BaMnO3 [#160] by HSE → theoretical widest gap near the Fermi level 3.510 eV, theoretical gap between filled and empty levels 3.510 eV, largest spin moment on one atom 2.728 μB; vs observed: BaMnO3 (hexagonal, P63/mmc): ordered moment = 3 μB (for Mn, 1.8 K)
Cs2MnCl6 [Fm-3m] by HSE → theoretical band gap 2.3 eV
BaWN3 [#1], carbon on the nitrogen site (site 5 of 6), 1 in 18 by AM05 (remark: doubtful: it includes the strain energy of another functional's geometry) → substitution energy 1.9 eV
BaPtO3 [P63mc] by DFT-LDA → hole mass (harmonic mean over directions) 2.548 m_e
NaScBi2O6 [#146], neutral oxygen interstitial, 30-atom cell, from the pure elements by r²SCAN → formation energy 0.9 eV
double perovskite NaLa2RuO6, strontium on the lanthanum site, 1 in 8 by r²SCAN+D3(BJ) (remark: not the ground state) → net spin moment of the cell 11 μB, largest spin moment on one atom 1.642 μB
Ga8Se3S5 [#156], neutral sulfur monovacancy (site 3 of 5), 48-atom cell, from the pure elements by PET-OMat-S+D3(BJ) (machine-learned potential) → formation energy 3.2 eV
InGa3P3Sb [#6] by r²SCAN (remark: doubtful: the gap is so narrow that the bands may be inverted) → hole mass (harmonic mean over directions) 0.129 m_e